Calculated properties

| Compound | Symmetry | System | Method | Heat of formation [eV per atom] |
|---|---|---|---|---|
| VTaSi2 | Pmmm | - | PET-OMat-S (machine-learned potential) | -0.23 |
| In3AlBi4 | P3m1 | - | RPBE | 0.01 |
| GaAl2N3 | P3m1 | P3m1 chemical order, 17% hetero-pairs | PW91 | -1.28 |
| MoAl | R-3m | - | PET-MAD-S 1.6 (machine-learned potential) | 0.02 |